First-principles data

At the DFT (r2SCAN) level, a (100) slab of barium magnesium fluoride (BaMgF4) in Cmc2_1 (outermost layer BaMgF4, subsurface BaMgF4) shows a displacement of surface barium atoms away from the middle of the slab of -0.08 angstrom and a displacement of surface magnesium atoms away from the middle of the slab of -0.16 angstrom.

According to r²SCAN+rVV10, a (010) slab of I4LaSr in C2/c (outermost layer 2 I, subsurface Sr) has a mean tensile surface stress (τ_11 + τ_22)/2 of 0.0 N/m.

At the r²SCAN+rVV10 level, hafnium pentatelluride (HfTe5) in Cmcm shows a shortest interatomic distance between layers of 4.25 angstrom.

At the DFT (r2SCAN) level, a (210) slab of ErPtZn in Pnma (outermost layer Pt, subsurface Er) shows a γ_surf of 1.20 J m-2.

According to r²SCAN with HSE06 band edges, Li on Ca's site in CaCuAs in P63/mmc (in the growth that favours it most) (remark: Its formation energy is below zero at every Fermi level, so either the crystal takes up this defect in bulk, or a competing phase that would limit it isn't listed) has a defect formation energy with E_F halfway between the VBM and CBM of -0.38 eV.

At the DFT (r2SCAN) level, Ti5TaO12 in C2/m shows a calculated E_gap with SO coupling of 0.00 eV.

According to DFT (r2SCAN), a (121) slab of Al2GeO5 in Pnnm (outermost layer Al (out of AlO), subsurface 2 O (out of Al2Ge2O7), Al, O, Al2Ge2O5 (out of Al2Ge2O7), O (out of AlO) and O, from the bulk band edges) has an EA of 3.07 eV.

At the r²SCAN+rVV10 level, As2Ge3P in C2/m shows a vertical distance between the top and bottom atoms of a layer of 5.03 angstrom, an interlayer spacing in the crystal of 6.76 angstrom and a shortest interatomic distance between layers of 3.47 angstrom.

At the DFT (r2SCAN) level, a (100) slab of half-Heusler yttrium palladium bismuthide (outermost layer half a layer of Pd, subsurface YBi, from the bulk band edges) shows an EA of 3.39 eV.

At the DFT (r2SCAN) level, a (100) slab of GeNb2Sb2Si in P-4m2 (outermost layer NbGeSb, subsurface NbSiSb) shows a work function Φ of 4.34 eV.

At the r²SCAN+rVV10 level, Ti2SeS3 in R-3m shows a lattice strain on going from bulk to free-standing monolayer of 0.0 %, an interlayer spacing in the crystal of 6.05 angstrom and a shortest interatomic distance between layers of 3.66 angstrom.

At the DFT (r2SCAN) level, a (311) slab of MgCu4Sn-type MgNi4Y (outermost layer Mg, subsurface 3 Ni) shows a work function Φ of 3.80 eV.

According to DFT (r2SCAN), a (130) slab of OTi3Zn in Cmcm (outermost layer Zn, subsurface 3 Ti) has a γ_surf of 1.83 J m-2.

At the hybrid DFT (HSE06) level, the N–Y complex (N_{O}–Y_{La}) in hexagonal lanthana (remark: the host may rearrange around N_O–Y_La(+3); the host may rearrange around N_O–Y_La(+2)) shows a charge-state transition level (+3/+2) referenced to the VBM of 1.73 eV and a charge-state transition level (+3/+2) under the CBM of 3.58 eV.

According to r²SCAN with HSE06 band edges, N on S's site in Nd2Ti2O5S2 in I4/mmm (in the growth that favours it most) (remark: further charges may be stable) has a defect formation energy of the 0 charge state for E_F at the valence band edge of 3.34 eV and a defect formation energy of the -1 charge state for E_F at the valence band edge of 3.55 eV.

According to DFT (r2SCAN), HgScSmTl in F-43m has an E_f of -0.47 eV atom⁻¹.

At the r²SCAN+U level, a (001) slab of NiO6ScSr3 in C2/c (outermost layer half a layer of Ni, subsurface O) shows an empty surface state depth below E_C of 0.12 eV and a mean tensile surface stress (τ_11 + τ_22)/2 of -0.1 N/m.

At the hybrid DFT (HSE06) level, the In–Zn complex (In_{Sn}–Zn_{Sn}) in rutile tin dioxide (remark: shallow levels aren't counted) shows a min. stable charge state of -3 e.

At the r²SCAN with HSE06 band edges level, Sb substituting for Sn (Sb_{Sn}) in AsP3Sn2Zn2 in C2 (in the growth regime where the defect forms most readily) shows a defect formation energy of the +1 charge state for E_F at the valence band edge of 0.33 eV, a defect formation energy of the 0 charge state for E_F at the valence band edge of 1.43 eV and a defect formation energy of the -1 charge state for E_F at the valence band edge of 2.89 eV.

At the DFT (r2SCAN) level, a (11-2) slab of Cr2GaNaO8 in C2/m (outermost layer O, subsurface O) shows a calculated E_g(surface) of 2.22 eV.

According to r²SCAN with HSE06 band edges, Y vacancy in YScO2(O2) in Cm (in equilibrium with the phases into which the crystal would decompose) has a defect formation energy of the +2 charge state for E_F at the valence band edge of 2.40 eV.

At the DFT (r2SCAN) level, the vacancy–H complex (V_{O}–H_{i}) in β-gallium(III) oxide (remark: the atom fills the vacancy; at or just beyond a band edge in HSE06) shows a charge-state transition level (+1/-1) referenced to the VBM of 3.38 eV.

At the DFT (r2SCAN) level, a random alloy of CaZn2.5Ni2.5 in P6/mmm shows an enthalpy of mixing of -71.4 meV atom⁻¹, an interaction parameter of mixing Ω_mix of -0.343 eV per shared site, a net spin magnetic moment per atom of 0.00 Bohr magnetons per atom, a ρ of 6.50 g/cm3 and a (V − V_Vegard)/V_Vegard of -1.4 %.

According to DFT (r2SCAN), a random alloy of Lu2Ru1.25Sn0.75O7 in Fd-3m has a mean absolute spin magnetic moment within Ru atomic spheres of 1.20 μ_B.

At the r²SCAN with HSE06 band edges level, a native N interstitial (N_{i}) in tungsten dinitride (WN2) in Fd-3m (remark: further charges may be stable) shows a charge-state transition level (+1/0) referenced to the VBM of 0.76 eV and a donor ionization energy (+1/0) of 0.62 eV.

At the PBE0 level, F substituting for O (F_{O}) in zirconium silicate (ZrSiO4) in I4_1/amd (remark: the host may rearrange around F_O(-1)) shows a metastable acceptor ionization energy (0/-1) of 5.45 eV.

According to DFT (r2SCAN), a (110) slab of beta-lithium gallate (outermost layer LiO, subsurface Li, from the bulk band edges) has an EA of 3.24 eV.

At the r²SCAN+rVV10 level, a (100) slab of HgTe2Zn in Pmc2_1 (outermost layer ZnTe, subsurface HgTe, from the bulk band edges) shows an EA of 4.54 eV.

At the r²SCAN with HSE06 band edges level, a C vacancy (V_{C}) in 21R-silicon carbide in R3m (lattice site 3a (0 0 0.13), growth environment most favourable for its incorporation) shows a defect formation energy with E_F halfway between the VBM and CBM of 3.19 eV.

According to r²SCAN+rVV10, a random alloy of Ga0.633Mn0.367Sb in F-43m has an enthalpy of mixing of 19.7 meV atom⁻¹, an interaction parameter of mixing Ω_mix of 0.170 eV per shared site, a net spin magnetic moment per atom of 0.73 Bohr magnetons per atom, a ρ of 5.37 g/cm3 and a (V − V_Vegard)/V_Vegard of 0.0 %.

According to DFT (r2SCAN), a (10-11) slab of strontium orthoborate (Sr3(BO3)2) in R-3c (outermost layer O, subsurface SrBO) has a calculated E_g(surface) of 3.24 eV.

According to DFT (r2SCAN), a (10-10) slab of Ca5O14V3 in P6_3/m (outermost layer Ca, subsurface O and, on the other side, outermost layer CaO2, subsurface Ca2O3) has an average surface formation energy of 0.79 J m-2 and a mean surface stress (f_xx + f_yy)/2 (tension positive) of 0.0 N/m.